Calculated properties

Task: estimate the DFT-LDA result for W<sub>5</sub>N<sub>6</sub> in P6<sub>3</sub>/mcm, #193 (at the lattice parameters of Ta<sub>5</sub>N<sub>6</sub>).
Answer: density of states within about 0.4 eV of the Fermi level 0.466 states/eV per atom

Q: What does PET-OMat-S (machine-learned potential) give for CoSc<sub>3</sub>BC<sub>3</sub> in Cm, #8 (+0.75% axial strain in the [100] direction)?
A: The volume is 12 Å³ per atom.

Task: estimate the r2SCAN meta-GGA result for inverse trirutile WCr<sub>2</sub>O<sub>6</sub>.
Answer: magnetic moment 0.7 μB per atom

Q: What does HSEsol give for NbTaScYO<sub>8</sub> in P2, #3?
A: The calculated smallest direct gap is 5.406 eV.

Task: estimate the PET-OMat-S (machine-learned potential) result for NiPtSi<sub>2</sub> in Cc, #9.
Answer: volume 14 Å³ per atom

Q: What does DFT (PBE) give for PbSnAg<sub>5</sub>O<sub>6</sub> in P312, #149 (-2.25% axial strain in the [11-20] direction)?
A: The volume is 15 Å³ per atom.

Task: estimate the DFT-LDA result for MoTiSnTe<sub>6</sub> in Cm, #8 ((001) in-plane biaxial strain of -1%).
Answer: calculated band gap 0.0 eV

Task: estimate the DFT (PBEsol) result for ordered Ge<sub>0.25</sub>Si<sub>0.75</sub>O<sub>2</sub> in P2/m, #10 ((001) in-plane biaxial strain of +1%).
Answer: hole mass (harmonic mean over directions) 1.242 m_e, energy relative to the unstrained cell 2.487 meV/atom and mean in-plane stress, positive in tension 5.170 GPa